First-principles data

With HSE06+D3, we obtain for alpha-carbon tetrafluoride (space group C2/c) (pressure: 1 GPa) (remark: doubtful: the pseudopotential, basis or grid may have caused an error) a calculated smallest direct gap of 12.17 eV.
Calculations on wurtzite cadmium oxide with HSE06 yield a calculated smallest direct gap of 1.121 eV. When CdO (Fm-3m) is measured, the smallest direct gap is 2.28 eV.
Calculations on Ga2Se2Te (space group I41md) (ε_biax = +1.5% in the (001) plane) with GW (G0W0@HSE06) yield a calculated smallest direct gap of 3.236 eV.
With GW (G0W0@r2SCAN), we obtain for Ba3Sn2GeF18 (space group R32) a calculated smallest direct gap of 10.04 eV and a median energy of the optical transitions of 18.97 eV.
With HSE12, we obtain for foordite tin niobate a calculated smallest direct gap of 2.908 eV.
Calculations on hafnon (hafnium silicate) ((001) plane strained biaxially by +1%, remaining dimensions unchanged) with HSE06 yield a calculated smallest direct gap of 7.509 eV, an energy relative to the unstrained cell of 3.011 meV/atom and a mean in-plane stress, positive in tension of 4.890 GPa.
Calculations on C7H9NO2S (space group P1) (pressure: 3 GPa) with rVV10 (remark: doubtful: the cell isn't fully relaxed) yield a calculated smallest direct gap of 3.708 eV.
Calculations on La3YLu2O9 (space group P3m1) (ε_[0001] = +1%, uniaxial) with HSE06 yield a calculated smallest direct gap of 5.556 eV, an energy relative to the unstrained cell of 0.450 meV/atom and a uniaxial stress, positive in tension of 1.096 GPa.
Calculations on AlB2N3 (space group P63mc) with sX-LDA yield a calculated smallest direct gap of 6.362 eV and a median energy of the optical transitions of 11.80 eV.
Calculations on C10H10Br6IN2P (space group C2/m) (at 1 GPa) with DD-r2SCANH yield a calculated smallest direct gap of 2.752 eV.
With HSE06@PBE, we obtain for ordered Ga0.375Al0.625As (space group Cm) (ε_[001] = +2.25%, uniaxial) a calculated smallest direct gap of 1.642 eV.
With HLE16, we obtain for Na2CaHfTe4 (space group P2/m) (-1% biaxial strain in the (010) plane) a calculated smallest direct gap of 0.669 eV.